formula & symmetry & system & theory & remark & result \\
\hline
ZnO & - & point defect Mg(Zn), defect charge q = 0, n_def = 1 × 10^20 cm^-3, T = 300 K, RTA solution & HSE06 (partly with r2SCAN force constants) + T-matrix and Boltzmann transport & the same calculation in r2SCAN missed its lab check & upper cutoff frequency for 50% of the cumulative phonon thermal conductivity 2.0 THz; phonon MFP Λ at κ_cum/κL = 50% 180 nm \\
Cu substituting for Zr in amorphous Ru50Zr50 & - & averaged over sites & r2SCAN & this method missed its lab check; a learned potential made the glass; only 1 site gave a value; sites were chosen for an easy hop of the host's atom & excess activation energy of vacancy-mediated hopping over Zr's own (hop barrier difference less vacancy binding) 0.15 eV \\
reaction MoO2I2(g) + 4 BH3(g) → Mo(s) + 2 BH2OH(g) + 2 BH2I(g) + H2(g) & - & - & r2SCAN+rVV10//rev-vdW-DF2 & this method missed its lab check, putting depositions too far uphill & electronic contribution to the reaction energy -3.81 eV; free energy change of the reaction at 200 °C, 1 bar of each gas -3.59 eV; free energy change of the reaction at 300 °C, 1 bar of each gas -3.59 eV; free energy change of the reaction at 400 °C, 1 bar of each gas -3.58 eV \\
amorphous InGaZnO4 generated with a cooling rate of 270 K/ps & - & O atom (bonded to 2 In, 1 Ga and 1 Zn; 3.72 Å from the defect) at interstitial H (charge +1; as a hydroxyl; nearest metals Zn at 2.4 Å, Zn at 2.6 Å, In at 2.7 Å, Ga at 3.0 Å and In at 3.0 Å) & HSE06 on r2SCAN geometries & such values missed their lab check; a learned potential made the glass; includes a lasting rearrangement of the glass & ¹⁷O quadrupole coupling constant (C_Q) 1.92 MHz \\
zinc blende SiGe & - & point defect B(i), an ordered alloy, charge 0, spin 1/2, about Cs symmetry, nucleus: Si with 4 Ge at 2.32 to 2.41 Å, 2.32 Å from the atom with the most spin, mean of 2 alike & DD-PBE0 on HSE06 geometries & this charge is never the stable one; the isotropic part lacks core polarization & isotropic ²⁹Si hyperfine parameter A_iso -21.6 MHz; ²⁹Si dipolar hyperfine coupling T (A∥ = a_iso + 2T) -1.99 MHz \\
Pca2_1 HfO2 (111) slab in vacuum (6 cation layers) & - & polar axis along c, clean surfaces & one-shot HSE06 on r2SCAN+rVV10 orbitals and geometries & not checked against measurements & relative energy of the parent bulk polymorph, referenced to bulk monoclinic P21/c 71.9 meV per cation \\
zinc-blende BP & F-43m & interstitial Na, charge +1, no free-carrier scattering, 1e20 defects/cm³, 300 K, relaxation-time approximation & HSE06 (partly with r2SCAN force constants) + T-matrix and Boltzmann transport & the same calculation in r2SCAN missed its lab check on dopants that give free carriers & upper cutoff frequency for 50% of the cumulative phonon thermal conductivity 3.9 THz; phonon MFP Λ at κ_cum/κL = 50% 900 nm \\
Ba-doped m-Hf0.5Zr0.5O2 (P21/c), 6.25 cat% Ba, with 3.12% compensating O vacancies & - & polar-phase (111) in-plane lattice, ε∥ = -2%, this phase in its lowest-energy epitaxial orientation, single quasirandom Hf15Zr15Ba2O62 supercell & PBEsol & not checked against measurements & mean static k value at fixed strain 20.9; static relative permittivity perpendicular to the film, strain fixed, long axis ~55° and twofold axis ~55° from the normal, normal in its acute angle 20.9; ⟨ε∞⟩ 5.10; lowest principal static dielectric constant at constant strain 16.4; intermediate principal component of the static permittivity tensor (clamped) 21.7; ε_max^S (static, largest principal value) 24.7 \\
Pca2_1 ZrO2 (110) slab in vacuum (8 cation layers) & - & polar along c, each face carrying 5 H2O per 37 Å² surface cell & r2SCAN+rVV10 & not checked against measurements & separation of cation layers 1 and 2 (layer 1 outermost, mean of the two faces) 1.630 Å; separation of cation layers 2 and 3 (layer 1 outermost, mean of the two faces) 2.031 Å; separation of cation layers 3 and 4 (layer 1 outermost, mean of the two faces) 1.623 Å; separation of cation layers 4 and 5 (layer 1 outermost, mean of the two faces) 2.037 Å \\
unpassivated clean GaN(10-10) surface & - & reaction AlCl3(g) → AlCl2* + Cl* (dissociative adsorption; AlCl2 goes to the Ga atom and Cl to the N atom) at two bonded surface atoms (bare Ga and bare N), 1.32 nm² surface cell & rev-vdW-DF2//r2SCAN+rVV10 & r2SCAN+rVV10 missed its lab check on barriers & activation barrier relative to the adsorbed state 3.74 eV; ETS relative to separated reactants 0.68 eV; backward reaction barrier 0.00 eV \\
a shorted capacitor of wurtzite Al0.67Sc0.33N (0001) between Al(111) electrodes & - & 8 cation planes thick, ordered alloy with zigzag chains of the rarer cation, fcc Al strained to fit the film, abrupt single-domain model, with 1 N removed and 1 O added for each outermost cation at its top interface, polarized toward the top interface & r2SCAN+rVV10 & not checked against measurements & mean out-of-plane polar cation–anion displacement δz in the bulk crystal 0.50 Å \\
Be-doped wurtzite ZnO with Be on 25% of cation sites & - & (0001)-oriented film at -1% biaxial strain, single Zn36Be12O48 special quasirandom structure, monodomain & r2SCAN & not checked against measurements & C11 249 GPa; C12 136 GPa; C13 114 GPa; C33 254 GPa; C44 50 GPa \\
bare CoSi2(111), ending in a Si-Co-Si trilayer & - & surface Si atom (bonded to 3 Co and 2 Si, and to Co of the adsorbate; level with the adsorbate-free surface's top heavy atom) beside reacted Co2(CO)8 (split into 2 × C4CoO4 (on Co and Si)), coverage 0.91 per nm² & r2SCAN+rVV10 & other products may be lower & distance from Si to its nearest bonded Co neighbour 2.24 Å; d_max(Si–Co) 2.28 Å; minimum bond distance r_min(Si–Si) 2.54 Å; maximum Si–Si bond length 2.57 Å; d(Si–Co_ads) 2.28 Å \\
gaseous GaH2(NEt2)⁻ & - & doublet, anion of: (diethylamido)dihydridogallium & ωB97X-D3(BJ) & the ion is at best metastable & zero point energy (ZPE) 4.088 eV \\
cubic NiAl & #221 & vacancy-mediated migration of Mo, Ni-substitutional, in a pair with V_Ni, rich limits at Δμi = 0 or zero vacancy formation energy, whichever is reached first, without other compounds & r2SCAN & this method missed its lab check; an upper bound; diffusion in real samples may be far faster & Q with thermal equilibrium vacancies (Ni-rich limit) 3.77 eV; Q with thermal equilibrium vacancies (Al-rich limit) 2.71 eV \\
removal of one fluorine atom from a free CF3CH=CHF molecule to leave CHFCHCF2 & - & parent molecule: (E)-1,3,3,3-tetrafluoropropene & r2SCAN-D4//ωB97X-D3(BJ) & not checked against measurements & bond dissociation energy at 0 K 4.73 eV \\